DFT results

* BiF<sub>6</sub>H (P-1), element: Bi: r²SCAN+rVV10 with spin-orbit coupling principal EFG component V<sub>zz</sub> at Bi 68.02 10²¹ V/m², field-gradient asymmetry (V<sub>xx</sub> − V<sub>yy</sub>)/V<sub>zz</sub> at the Bi nucleus 0.12, C<sub>Q</sub>(²⁰⁹Bi) 694 MHz, ν<sub>NQR</sub> of the highest-frequency ²⁰⁹Bi line 115.5 MHz